Formula & Space group & Case & Functional & Remark & Result \\
\hline
monoclinic ZrO2(-111) with a bridging hydroxyl coverage of 4.5 OH/nm² & - & reaction O-H* + SiH(NMe2)3 → O-SiH(NMe2)2* + HNMe2 (first ligand exchange), in-plane supercell area 1.33 nm² & HSE06-D3(BJ)//r2SCAN+rVV10 & not checked against measurements; a more strongly bound state lies off this path & E_ads of the unreacted molecule (negative = bound) -1.31 eV \\
amorphous SiO2 with 4.1 OH/nm² & - & inhibitor layer of pyridine (bound by pyridine → pyridine*), 0.7 molecules per nm² in a 1.45 nm² surface cell & transition-state theory on r2SCAN+rVV10 & this method missed its lab check on layers' densities and losses; one patch of a glass that a learned potential made; the slab has a lower form; this layer may not form & log10[k_des,mol (s⁻¹)] at 150 °C 3.8; log10[k_des,mol (s⁻¹)] at 250 °C 6.3; log10[k_des,mol (s⁻¹)] at 350 °C 7.9; log10[k_des,mol (s⁻¹)] at 450 °C 9.1 \\
surface-fluorinated rutile-type SnO2(110) with an areal F density of 9.3 nm⁻² & - & reaction Sn(OCH3)* + 3 F* → Sn vacancy + SnF3(OCH3)(g) at a top Sn atom (originally bonded to 5 O and 1 F), 1.29 nm² slab cell & r2SCAN+rVV10 & not checked against measurements; a state may be metastable; sensitive to the slab's thickness & energy change on desorption of the etch product 5.96 eV \\
freestanding (001)-oriented Hf0.5Zr0.5O2 thin film 6 cation layers thick, cut from the ferroelectric orthorhombic Pca2_1 phase & - & polar axis c, Hf and Zr in alternate planes, at -3% biaxial strain, with 1 × (OH⁻ added on the positive face and H⁺ added on the negative face) per 25 Å² cell & r2SCAN+rVV10 & not checked against measurements & σ_11 for bulk material strained to match the film (axis 1 along the 4.89 Å in-plane cell edge, tension positive) -15.29 GPa; σ_yy of the identically strained bulk (in-plane y ⊥ 4.89 Å lattice vector, tensile > 0) -16.80 GPa; magnitude of σ_xy in the identically strained bulk (x along the 4.89 Å cell edge, y in-plane) 0.21 GPa; longitudinal surface stress along the 4.89 Å edge of the surface cell (negative if compressive) 3.58 N/m; surface stress perpendicular to the 4.89 Å cell edge (tensile positive) 0.43 N/m; magnitude of the surface stress f_xy (x along the 4.89 Å cell edge) 1.75 N/m \\
InGaZnO4 & #10 & N(O)-Zn(Ga) associate, row-ordered Ga/Zn, charge state +3, S = 1/2, at the O site (1 Ga + 3 In, average distance 2.15 Å), approximately C1 symmetry & DD-PBE0 on HSE06 geometries & - & N↑ − N↓ summed over all Ga atoms 0.00 electrons; N↑ − N↓ summed over all In atoms 0.02 electrons; N↑ − N↓ summed over all N atoms 0.62 electrons; N↑ − N↓ summed over all O atoms 0.34 electrons; N↑ − N↓ summed over all Zn atoms 0.02 electrons \\
otherwise H-saturated Si(001)(2×1) containing SB steps without rebonding & - & reaction SiH3* + H* → SiH2* + H2(g) (elimination from an adsorbed fragment; the group's H leaves with the other site's H) at two neighbouring atoms of a step's edge (Si-SiH3 and Si-H), in-plane supercell area 4.73 nm² & r2SCAN+rVV10 & - & ΔE_ZPE of activation -0.09 eV \\
gas-phase reaction HfEt(NMe2)3 → HfH(NMe2)3 + C2H4 & - & - & ωB97M(2)//PBE0-D3(BJ) & not checked against measurements & enthalpy of activation at 298 K (one step) 147.1 kJ/mol \\
single Cu atom on free-standing graphene with a single C vacancy (biaxial tension, 6%) & - & - & HSE06+rVV10 on r2SCAN+rVV10 geometries & the same calculation in r2SCAN+rVV10 missed its lab check & −ΔE_ads at the most stable site, relative to the free atom 5.05 eV; E_TS − E_free atom for penetration through the sheet -4.83 eV; lowest-energy-site energy with respect to an adatom on the pristine monolayer -4.56 eV; energy of the penetration transition state referenced to the adatom on the pristine sheet -4.34 eV \\
pair of neutral Mg and Mn atoms in vacuum & - & for the lowest-energy unrestricted determinant found & scalar-relativistic Hartree-Fock & unlike r2SCAN's & excess of α over β electrons at an interatomic distance of 2.2 Å 7; excess of α over β electrons at an interatomic distance of 2.4 Å 7 \\
amorphous indium gallium zinc oxide with an atomic ratio of In:Ga:Zn = 2:1:2 & - & O atom (bonded to 2 In and 2 Zn at 2.07 to 2.16 Å), defect-free, melt-quenched sample 1 & LAK on r2SCAN geometries & such values missed their lab check; a learned potential made the glass & C_Q (e²qQ/h) of ¹⁷O -1.54 MHz \\
amorphous oxide of In and Zn in the atomic ratio 1:2 & - & O atom (bonded to 2 In and 2 Zn; 3.42 Å from the defect) at interstitial H (charge -1; as a hydroxyl; nearest metals Zn at 2.3 Å, Zn at 2.4 Å, Zn at 2.5 Å, In at 2.8 Å and Zn at 3.0 Å) & DFT (r2SCAN) & such values missed their lab check; a learned potential made the glass; metals trap two of the electrons, and in HSE06 such forms are almost never as stable as charge +1 & C_Q (e²qQ/h) of ¹⁷O 2.47 MHz; η (EFG) 0.57 \\
wurtzite GaN & P63mc & Zn migration by the vacancy mechanism, path: the lowest for long-range travel within one plane, on Ga's site, paired with a vacancy of Ga, charge -4 & hybrid DFT (HSE06) & the pair may not be bound; not checked against measurements & migration energy 2.27 eV \\
Ni5Al3 & Cmmm & with the a axis shorter than b & DFT (r2SCAN) & not checked against measurements & PDOS_Al-s(E_F)/ΣPDOS(E_F) 2 %; percentage Al p character of the projected density of states at the Fermi level 21 %; PDOS_Ni-s(E_F)/ΣPDOS(E_F) 4 %; percentage Ni p character of the projected density of states at the Fermi level 2 %; percentage Ni d character of the projected density of states at the Fermi level 71 % \\
β-Si3N4 & - & Ge(Si)-V(N) associate, N site with Si coordination number 3 and average bond distance 1.73 Å, supercell moment 0 μB for charge +1, 1 μB for charge 0, metastable atomic arrangement for charge +1 & DD-r2SCAN & such values missed their lab check & reorganisation energy λ for q = +1, starting at the q = 0 equilibrium geometry 1.02 eV; Huang–Rhys factor S for relaxation in charge state +1 from the geometry of charge state 0 25; 1D effective phonon energy ħΩ, charge +1, +1/0 CCD 35 meV; reorganisation energy λ for q = 0, starting at the q = +1 equilibrium geometry 1.19 eV; Huang–Rhys factor S for relaxation in charge state 0 from the geometry of charge state +1 26; 1D effective phonon energy ħΩ, charge 0, +1/0 CCD 41 meV \\
(111) ISF in fcc Cu0.75Pd0.25 solid solution with random site occupancy & - & no segregation & PBEsol on r2SCAN geometries & the same calculation in r2SCAN missed its lab check & γ_SF 61.3 mJ/m² \\
the (22-43)[1-100] symmetric tilt grain boundary in hcp Re & - & - & RPBE & the same calculation in r2SCAN missed its lab check; may depend on the cell's size & γ_GB 1.536 J/m² \\
the reaction AlH3F* → AlH2F* + H* on Al/Ir-terminated IrAl(110) & - & - & r2SCAN+rVV10//rev-vdW-DF2 & the same calculation in rev-vdW-DF2 missed its lab check; the barrier may be too low, as DFT didn't follow the whole path & intrinsic activation energy of the surface step, from the adsorbed reactant 0.22 eV \\
gas-phase dissociation GaCl(OEt)⁻ → GaCl + OEt⁻ & - & - & ωB97M-V//ωB97X-D3(BJ) & not checked against measurements & dissociation energy D_0 2.55 eV \\
N2H4(a) → NH2NH(a) + H(a) on the Mo(111) facet & - & - & rev-vdW-DF2 & not checked against measurements & reaction energy at infinite separation of the adsorbed species -1.15 eV \\
pair of neutral N and Ar atoms in vacuum & - & putative electronic ground state & scalar-relativistic r2SCAN & - & highest occupied orbital eigenvalue ε_H at 2.4 Å -7.80 eV; highest occupied orbital eigenvalue ε_H at 2.6 Å -8.25 eV; highest occupied orbital eigenvalue ε_H at 2.8 Å -8.53 eV; highest occupied orbital eigenvalue ε_H at 3 Å -8.70 eV \\
gaseous Mo(CO)4(N2) & - & name: tetracarbonyl(dinitrogen)molybdenum & binary-encounter-Bethe (BEB) theory on Hartree-Fock orbitals with an ωB97M-V threshold & not checked against measurements; its ionization threshold is unsure; Hartree-Fock's electronic state may differ from DFT's & Maxwellian-averaged ionization rate coefficient at an electron temperature of 2 eV 9.5e-16 m³/s; Maxwellian-averaged ionization rate coefficient at an electron temperature of 3 eV 5.2e-15 m³/s; Maxwellian-averaged ionization rate coefficient at an electron temperature of 5 eV 2.6e-14 m³/s; Maxwellian-averaged ionization rate coefficient at an electron temperature of 10 eV 1.2e-13 m³/s \\
β-Ga2O3 & C2/m & Mn on Ga's site, charge +1, spin 3/2, on the Ga site with 6 O at a mean 2.00 Å, about Cs symmetry & r2SCAN on HSE06 geometries & - & N↑ − N↓ summed over all Ga atoms 0.04 electrons; N↑ − N↓ summed over all Mn atoms 2.85 electrons; N↑ − N↓ summed over all O atoms 0.11 electrons \\
N vacancy near the interface of Si3N4 on the polar faces of GaN & - & 5.5 Å inside the a-Si3N4 layer, measured from interface 1 with the Ga-face (0001) of GaN, site bonded to 3 Si atoms & hybrid DFT (HSE06) & one site in one model; a metastable level; includes a wider rearrangement of the stack; the defect moves or rebonds away from this site; not converged with the cell's size; this method missed its lab check; includes rebonding & vertical charge transition level above the GaN VBM (charge 0 → -1) 2.94 eV; Franck-Condon shift in the final state of the 0 → -1 charge transition 1.24 eV; vertical charge transition level above the GaN VBM (charge -1 → 0) 1.18 eV; Franck-Condon shift in the final state of the -1 → 0 charge transition 0.53 eV; configuration coordinate displacement ΔQ for the 0/-1 transition 19.2 amu^½ Å \\
gaseous GeBr3⁻ & - & singlet, anion of: tribromogermyl radical & ωB97X-D3(BJ) & - & zero point energy (ZPE) 0.061 eV \\